DFT results

At the r2SCANh level, Ba4Nb2O9 in P63/m, #176 shows a magnetic moment per atom of 0.00 μB per atom. According to r2SCAN+rVV10, Be2Ge2SbP3 in C2, #5 has an average volume per atom of 19.1 Å³ per atom. According to r2SCAN with the coupling to phonons, SrSmAl4 in F-43m, #216 has a r2SCAN Sommerfeld coefficient of 8.54 mJ/(mol K²). According to HSEsol, Ba3SeO6 in R-3, #148 has an enthalpy of formation of -2.18 eV/atom.